rev-vdW-DF2 run on AlCl3 on Al/Sc-terminated Al3Sc(111) with 10.3 preadsorbed Sc atoms per nm², supercell area of 1.16 nm² (remark: the program warned about an electronic state; an adsorbed state may be short-lived; it may split as it lands) finished: shortest Al-Sc distance (adsorbate Al, surface Sc) = 2.65 Å, shortest Cl-Sc distance (adsorbate Cl, surface Sc) = 2.48 Å, r(Al–Cl) within the adsorbate = 2.39 Å